Q: What does MACE-MPA-0 (machine-learned potential) give for the (001) facet of magnesium orthosilicate in No. 70 (5.4 Å film)?
A: The E_surf is 1.05 J m⁻².

Task: estimate the HISS result for the (001) facet of CrAgBaTe3 in No. 11 (9.5 Å film) (remark: doubtful: it includes the strain energy of another functional's geometry).
Answer: E_surf 0.35 J m⁻²